Simulation summary

When VZr<sub>5</sub>C<sub>6</sub> (space group P-3m1) is calculated with r²SCAN, the mean atomic volume is 12.4 Å³/atom. When MoSi2-type Au<sub>2</sub>Al (space group I4/mmm) is calculated with HSE, the mean atomic volume is 16.4 Å³/atom. When ZnMg<sub>3</sub>Ge<sub>2</sub>O<sub>8</sub> (space group P-3m1) is calculated with rigid-ion Morse (force field), the mean atomic volume is 11.3 Å³/atom. When Sr4PbSe5 (space group I4/m) is calculated with SOGGA11, the mean atomic volume is 31.2 Å³/atom. We ran EAM (force field) on AgPdNi<sub>3</sub> (space group C2/c) and found that its mean atomic volume is 13.4 Å³/atom. When AuPt<sub>2</sub>Mg<sub>3</sub> (space group P4/mmm) (-1.5% biaxial strain in the (110) plane) is calculated with GGA-PBEsol, the mean atomic volume is 15.7 Å³/atom. When AlCrMnB<sub>2</sub> (space group C2/m) is calculated with r²SCAN, the mean atomic volume is 9.1 Å³/atom. When KAsF<sub>4</sub> (space group C2) is calculated with r²SCAN, the mean atomic volume is 17.0 Å³/atom.